Computed values

adsorbed atomic O layer on the Ru(0001) face, O coverage of 10.5 atoms/nm² | BEEF-vdW on rescaled rev-vdW-DF2 geometries (remark: the same calculation in rev-vdW-DF2 missed its lab check on pure metals) | average binding energy per O with μ_O = E(H₂O, g) − E(H₂, g), negative if exothermic 0.01 eV
layer of O atoms adsorbed on the (110) surface of RuAl terminated by Al and Ru, O coverage of 10.5 atoms/nm² | rev-vdW-DF2 (remark: this method missed its lab check on pure metals) | average binding energy per O with μ_O = E(H₂O, g) − E(H₂, g), negative if exothermic -0.72 eV
layer of atomic O on the ferromagnetic Ni(111) surface, O coverage of 4.2 atoms/nm² | r²SCAN+rVV10 on rescaled rev-vdW-DF2 geometries (remark: the same calculation in rev-vdW-DF2 missed its lab check on pure metals) | average binding energy per O with μ_O = E(H₂O, g) − E(H₂, g), negative if exothermic -0.07 eV
layer of O atoms adsorbed on the (010) surface of NiSi terminated by Ni and Si, b < a < c, 5.2×10¹⁴ O atoms/cm² | r²SCAN+rVV10 on rescaled rev-vdW-DF2 geometries (remark: the same calculation in rev-vdW-DF2 missed its lab check on pure metals) | average binding energy per O with μ_O = E(H₂O, g) − E(H₂, g), negative if exothermic -1.35 eV